Computed values

## bixbyite In2O3 (Ia-3), Y on In's site, charge +1, spin 1/2, on the In site with 6 O at a mean 2.19 Å, about C2 symmetry, nucleus: In with 6 O at 2.12 to 2.26 Å, 2.26 Å from the atom with the most spin, mean of 2 alike
DFT-HSE06 results
remark: the isotropic part lacks core polarization
principal ¹¹⁵In hyperfine coupling constant of smallest magnitude: -50.0 MHz
principal ¹¹⁵In hyperfine coupling constant of intermediate magnitude: -50.6 MHz
largest-magnitude principal value of the ¹¹⁵In hyperfine tensor: -54.0 MHz

## monoclinic InGaZnO4 (P2/m), vacancy–tin defect pair (V_In–Sn_In), Ga and Zn ordered in rows, charge -1, spin 1/2, on the In site with 6 O at a mean 2.19 Å and the In site with 6 O at a mean 2.19 Å, about C1 symmetry, nucleus: In with 6 O at 2.09 to 2.27 Å, 2.23 Å from the atom with the most spin
DFT-HSE06 results
remark: the isotropic part lacks core polarization
principal ¹¹⁵In hyperfine coupling constant of smallest magnitude: -73.0 MHz
principal ¹¹⁵In hyperfine coupling constant of intermediate magnitude: -74.0 MHz
largest-magnitude principal value of the ¹¹⁵In hyperfine tensor: -79.9 MHz

## InP, phosphorus–indium divacancy (V_P–V_In), charge +1, spin 1/2, about Cs symmetry, nucleus: In with 4 P at 2.53 to 2.58 Å, 2.55 Å from the atom with the most spin, mean of 2 alike
DFT-HSE06 results
remark: the isotropic part lacks core polarization
principal ¹¹⁵In hyperfine coupling constant of smallest magnitude: -103 MHz
principal ¹¹⁵In hyperfine coupling constant of intermediate magnitude: -113 MHz
largest-magnitude principal value of the ¹¹⁵In hyperfine tensor: -118 MHz